Simulation summary

formula, system, method, remark, net Bader charge on the lower TiSi per unit interface area [e/nm²], areal Bader charge density of the Ru [e/nm²], net areal Bader charge of the upper TiSi layer [e/nm²]
the FeB-type TiSi(010) / 4 atomic planes of hcp Ru(0001) / FeB-type TiSi(010) junction, "listed from the bottom up, matched at 3:15:3 surface cells, strained by up to 2.1%, each crystal's close-packed rows turned from the last one's by 8° then 8°", r2SCAN, an idealized interface; a lower structure may exist, 5.1, -10.2, 5.1